Computed values

r2SCAN+rVV10 predicts that Zr4LiS7 [R3m, #160] has a cell volume per atom of 20.2 Å^3/atom. rev-vdW-DF2 gives SbS [P-3m1, #164] a cell volume per atom of 25.6 Å^3/atom. r2SCAN with the gap of HSE06, with independent particles gives SnLi2Se2Cl2 [R-3m, #166] a thin-film extinction coefficient (k) at λ = 193 nm of 1.28 and an optical constant n of the film at a wavelength of 193 nm of 2.03. r2SCAN predicts that Mg3Sc9O2 [P-3m1, #164] has an E_form of -0.92 eV/atom. r2SCAN predicts that OsCoRe3 [Ama2, #40] has a cell volume per atom of 13.7 Å^3/atom. r2SCAN predicts that Ag3Au3In [Cm] has a density ρ of 13.60 g/cm³, an energy relative to the most stable decomposition products of 12 meV atom⁻¹ and a density of states at the Fermi energy of 0.25 per eV per atom. DD-r2SCANH with spin-orbit coupling gives rosiaite (PbSb2O6) a DD-r2SCANH minimum direct gap minus fundamental gap of 0.40 eV. PBEsol gives Ti5Si2P2 [Cmce, #64] a density ρ of 4.52 g/cm³, an energy relative to the most stable decomposition products of -21 meV atom⁻¹ and a density of states at the Fermi energy of 0.32 per eV per atom. Experimentally, MoO3 (α) has a band gap of 3.0 eV (approximate, reported values vary from 2.7 to 3.2 eV). HSE06 gives MoO3 [R-3] a calculated energy band gap of 3.37 eV. r2SCAN+U predicts that V3CsO8 [P2_1/m, #11] has a G-modulus of 17 GPa and an elastic modulus (E) of 43 GPa. Boltzmann equation in r2SCAN gives Mo2VLa2TlO12 [C2/c, #15] (temperature: 300) an average lattice thermal conductivity at 300 K from the Boltzmann transport equation with r2SCAN of 1.15 W/m-K, a smallest eigenvalue of the κL tensor at 300 K (r2SCAN-BTE) of 1.03 W/m-K, a ratio of κL in the most conductive direction to that in the least conductive at 300 K (Boltzmann transport, r²SCAN) of 1.25, a mean relative phonon linewidth at 300 K (r2SCAN) of 3.4 % and a Wigner coherence term as a fraction of the total lattice thermal conductivity at 300 K (r2SCAN, Boltzmann transport) of 38.94 %. r2SCAN+rVV10, for the best-conducting or the mean polarisation gives 6R-TaS2 [R3m, #160] (remark: above a zero of ε1 at 1.35 eV that is too damped to count) an energy of the lowest-lying plasmon mode for the most conducting or the mean polarization of 21.74 eV.